Simulation summary

BeOs2 (space group I4/mmm, tetragonal) / r²SCAN / calculated E_gap: 0.00 eV
BaAlSn (space group P-6m2) / r²SCAN, from the optical spectrum / plasma frequency ω_p of the free electrons: 3.35 eV
NaNO2 (space group Imm2, orthorhombic) / r²SCAN / maximum thickness-mode coupling k_t² for longitudinal bulk acoustic waves: 1.1 % / piezoelectric charge coefficient d_33 along the direction of its maximum: 8.9 pC/N / highest longitudinal piezoelectric stress constant: 0.11 C/m2 / largest g_33 over all crystal orientations: 248.8 mV m/N / piezoelectric d coefficient for hydrostatic loading: 1.9 pC/N / largest shear component of the piezoelectric tensor d_ij: 21.9 pC/N
ScNaS2 (space group P63/mmc, hexagonal) / r²SCAN / cell volume per atom: 20.3 Å3/atom